First-principles data

HSE06 + transition-state theory with r²SCAN prefactors run on H at an interstitial site in amorphous InGaZnO₄ formed by cooling at 3 K/ps, site average (remark: a learned potential made the glass; not checked against measurements; only 11 of 32 sites gave a value; in r2SCAN it would probably ionise first at some sites; a larger cell would probably lower r2SCAN's barrier at most sites) finished: log10 of the lowest-barrier hop's rate per second (charge -1, from H on metal to a hydroxyl, at 100 °C) = -1.3, log10 of the lowest-barrier hop's rate per second (charge -1, from H on metal to a hydroxyl, at 250 °C) = 2.8, log10 of the lowest-barrier hop's rate per second (charge -1, from H on metal to a hydroxyl, at 400 °C) = 5.2